Computed values

We ran r2SCAN meta-GGA on a Ga atom (bonded to 4 O; 3.11 Å from the defect) at an O vacancy (charge 0; the missing O was bonded to 2 In and 1 Zn; nearest metals In at 1.8 Å, Zn at 2.1 Å, In at 2.5 Å, Ga at 3.1 Å and Ga at 3.6 Å) in low-density amorphous InGaZnO₄ (5.24 g/cm³) (remark: not checked against measurements; a learned potential made the glass; with the core hole its sign may differ) and found that its initial-state ΔBE(Ga 1s) vs. the Ga mean in the defect-free film is -0.45 eV and its initial-state Ga 1s core-level binding energy shift relative to the same atom in the defect-free structure is 0.18 eV. We ran r2SCAN meta-GGA on a Ga atom (bonded to 5 O; 2.71 Å from the defect) at interstitial H (charge +1; as a hydroxyl; nearest metals Ga at 2.5 Å, Ga at 2.5 Å, In at 2.6 Å, Ga at 2.7 Å and In at 3.1 Å) in a-InGaZnO (In:Ga:Zn = 2:2:1) (remark: not checked against measurements; a learned potential made the glass; without the cell's charged background, about 0.2 eV higher per unit of positive charge; with the core hole its sign may differ) and found that its initial-state ΔBE(Ga 1s) vs. the Ga mean in the defect-free film is -0.10 eV and its initial-state Ga 1s core-level binding energy shift relative to the same atom in the defect-free structure is 0.02 eV.